{"formula": "Hf4MoPd3", "sg": "P4/mmm", "xc": "HSE06", "remark": "doubtful: it includes the strain energy of another functional's geometry", "formation enthalpy [eV/atom]": -0.6}
{"formula": "VIr2Co", "sg": "P4/mmm", "xc": "HSE12s", "DOS within ~0.4 eV of EF [states/eV per atom]": 0.389}
{"formula": "Sn4Ge3Si9", "sg": "Pm", "case": "In on the Sn site (InSn) (next to 2 Si and 2 Sn), substitution level 1/8", "xc": "vdW-DF2", "calculated ε(lowest unoccupied) − ε(highest occupied) [eV]": 0.000}
{"formula": "Na4Se3S", "sg": "P3m1", "xc": "mTASK", "calculated band gap [eV]": 2.0}
{"formula": "SnHg3Se4 (100)", "sg": "I-42m", "case": "6.3 Å thick layer", "xc": "WC", "γ_surf [J m-2]": 0.5}
{"formula": "Sc2In2GaN5", "sg": "Immm", "case": "Ti on the Sc site (TiSc), substitution level 1/6", "xc": "HSE06", "remark": "doubtful: it includes the strain energy of another functional's geometry", "substitution energy E_sub [eV]": 1.2}
{"formula": "Ca2Pt3CuGa4", "sg": "P-4m2", "xc": "r2SCAN", "DOS within ~0.4 eV of EF [states/eV per atom]": 0.444}
{"formula": "RbNaSe", "sg": "P4/nmm", "xc": "PBEsol", "static k value": 9}
{"formula": "TiTa2Mo6", "sg": "P-31m", "xc": "PBEsol", "bulk modulus [GPa]": 243}
{"formula": "SrCuNiF6 (100)", "sg": "C2", "case": "10.8 Å thick layer", "xc": "HSE06", "γ_surf [J m-2]": 0.5}
{"formula": "Nb2CSb (11-20)", "sg": "R-3m", "case": "8.2 Å thick layer", "xc": "MS-PBEl", "calculated band gap [eV]": 0.0}
{"formula": "K2NiF4-type Ba2SnO4", "case": "Ag on the Sn site (AgSn), substitution level 1/5", "xc": "LDA", "net spin magnetization integrated over the cell [μB]": 1, "maximum local spin moment [μB]": 0.286}
{"formula": "Rh8Ni (110)", "sg": "I4/mmm", "case": "5.6 Å thick layer", "xc": "r2SCAN", "calculated band gap [eV]": 0.0}
{"formula": "Sc3AuAl2 (110)", "sg": "P4/mmm", "case": "9.6 Å thick layer", "xc": "r2SCAN", "WF [eV]": 3.8}
{"formula": "Hg3S2Se", "sg": "P3m1", "case": "(11-20) surface, 8.4 Å film", "xc": "r2SCAN", "remark": "doubtful: the cells may differ in a second way, such as a distortion that only some of them made, so their differences needn't come from the stated change", "electron affinity χ [eV]": 4.8}
{"formula": "ScRu4Sn6", "sg": "I-42m", "xc": "PBEsol", "DOS within ~0.4 eV of EF [states/eV per atom]": 0.598}
{"formula": "Ca6AuAg", "sg": "I4/mmm", "xc": "HSE06", "calculated band gap [eV]": 0.0}
{"formula": "Mg8Bi", "sg": "I4/mmm", "xc": "PBEsol", "formation enthalpy [eV/atom]": 0.0}
{"formula": "TiNbMoCo (100)", "sg": "Imm2", "case": "11.1 Å thick layer", "xc": "r2SCAN", "DOS within ~0.2 eV of EF [states/eV per atom]": 1.101}
{"formula": "MoAs", "sg": "P3m1", "case": "neutral Mo interstitial, 36-atom cell, As-rich", "xc": "r2SCAN+D3(BJ)", "formation enthalpy [eV]": 7.1}
{"formula": "MgZn2S3", "sg": "I-4m2", "case": "(100) surface, 5.8 Å film", "xc": "PBEsol", "IP [eV]": 6.0}
{"formula": "Hf9In2Ga25", "sg": "I4/mmm", "case": "far configuration", "xc": "MACE-MPA-0 (machine-learned potential)", "energy of the pair relative to the two isolated defects [eV]": 0.011}
{"formula": "CeRuAsO (101)", "sg": "P4/nmm", "case": "10.8 Å thick layer", "xc": "PBEsol", "WF [eV]": 4.2}
{"formula": "La8SiBi5", "sg": "I-4", "case": "neutral Si interstitial, 28-atom cell, from the pure elements", "xc": "BEEF-vdW", "remark": "doubtful: it includes the strain energy of another functional's geometry", "formation enthalpy [eV]": -0.1}